Simulation summary

Formula, Space group, System, Method, CQ(⁶⁹Ga) [MHz], Spin-up minus spin-down electron count in the atom's Voronoi cell [electrons]
wurtzite GaN, P63mc, "interstitial Ag, charge +2, spin 1/2, about Cs symmetry, nucleus: Ga with 4 N at 1.88 to 2.03 Å and 1 Ag at 2.53 Å, 4.24 Å from the atom with the most spin, mean of 2 alike", r²SCAN on HSE06 geometries, -30.8, 0.000